{"formula": "slab model of the monoclinic ZrO2 (-111) surface (P21/c, free-standing, 3 cation layers)", "case": "with 4 H2O taken up on each face per 44 Å² cell", "xc": "r2SCAN+rVV10", "remark": "not checked against measurements", "surface stress along the cell's 6.76 Å edge (positive if tensile) [N/m]": 1.32, "surface stress perpendicular to the cell's 6.76 Å edge (positive if tensile) [N/m]": 1.60, "magnitude of the shear surface stress along the cell's 6.76 Å edge [N/m]": 0.02}
{"formula": "amorphous SiO2 with 4.1 OH per nm²", "case": "band of the antisymmetric Si-O stretch of OH bonded to Si (mixed with the bend of OH bonded to Si; motion of the slab's own bonds; one mode per cell) at the reacting site after the step O-H* + SiMe3Cl → O-SiMe3* + HCl, 1.5 nm² cell", "xc": "rev-vdW-DF2", "remark": "not checked against measurements; one small patch, and a learned potential made the glass; the product may have lower forms", "infrared intensity (per cell, field normal to the surface) [km/mol]": 8.7}
{"formula": "the reaction ScCp2Cl* + H* → ScCpCl* + CpH* on Sc/Si-terminated ScSi(010) (axes c < a < b)", "xc": "harmonic transition-state theory on rev-vdW-DF2", "remark": "this method missed its lab check on barriers; the program warned about an electronic state; the saddle is only one stage's, and another may be higher; DFT didn't follow the whole path", "log10 of the backward rate constant in s⁻¹ (300 °C, per site at unit coverages)": 9.9}
{"formula": "the reaction Mo(PF2)(PF3)2* → Mo(PF3)2* + PF2* on Mo(110)", "xc": "RPBE//rev-vdW-DF2", "remark": "this method puts whole depositions too far uphill", "reaction energy (each species adsorbed separately) [eV]": -1.10}
{"formula": "α-platinum(IV) iodide", "xc": "r2SCAN+rVV10//rev-vdW-DF2", "remark": "not checked against measurements", "harmonic free energy of formation at 200 °C (from solid Pt and I2 gas at 1 bar) [eV/atom]": -0.163, "harmonic free energy of formation at 300 °C (from solid Pt and I2 gas at 1 bar) [eV/atom]": -0.100, "harmonic free energy of formation at 400 °C (from solid Pt and I2 gas at 1 bar) [eV/atom]": -0.038}
{"formula": "cation-anion co-doped m-Hf0.5Zr0.5O2 (P21/c), Ta on 3.12% of cation sites, N on 1.56% of anion sites", "case": "stress-free, one quasi-random Zr16Hf15TaO63N cell", "xc": "r2SCAN+rVV10", "mean Bader charge of Ta [e]": 2.96, "mean Bader charge of Hf [e]": 2.72, "mean Bader charge of Zr [e]": 2.68, "mean Bader charge of O [e]": -1.35, "mean Bader charge of N [e]": -1.67}
{"formula": "aqueous cleavage of the Si-N bond of Si(OPO(OH)2)(OH)2-NHSiH3 (a cluster model of nitride in phosphoric acid) by water (helped by H3PO4)", "case": "3 further explicit waters, etchant at 1 mol/L, associative path", "xc": "LC-ωPBE-D3(BJ)/SMD//B3LYP-D4", "remark": "this method missed its lab check", "Gibbs energy of the reactant complex relative to the separated reactants (25 °C) [kJ/mol]": -7.8, "Gibbs energy of the first transition state relative to the separated reactants (Si-O forms, 25 °C) [kJ/mol]": 13.1, "Gibbs energy of the first intermediate relative to the separated reactants (adduct, 25 °C) [kJ/mol]": -8.4, "Gibbs energy of the second intermediate relative to the separated reactants (adduct, 25 °C) [kJ/mol]": -13.3, "Gibbs energy of the third transition state relative to the separated reactants (Si-N breaks, 25 °C) [kJ/mol]": 0.3, "Gibbs energy of the product complex relative to the separated reactants (25 °C) [kJ/mol]": -70.0}
{"formula": "amorphous indium gallium zinc oxide with an atomic ratio of In:Ga:Zn = 1:2:1", "case": "O atom (neighbours Zn at 2.06 Å (which has 4 O), Zn at 2.06 Å (4 O), In at 2.17 Å (5 O), In at 2.19 Å (5 O); 2.94 Å from the defect) at an O vacancy holding one H (charge 0; as H on metal; the missing O was bonded to 3 In and 1 Ga; nearest metals Ga at 2.2 Å, In at 2.4 Å, In at 2.5 Å, In at 2.6 Å and Zn at 3.1 Å)", "xc": "HSE06 on r2SCAN geometries", "remark": "a learned potential made the glass; it may ionize in a larger cell; this form is never the stable one in HSE06", "net s spin on the atom (in its PAW sphere) [electrons]": 0.012, "net p spin on the atom (in its PAW sphere) [electrons]": 0.076}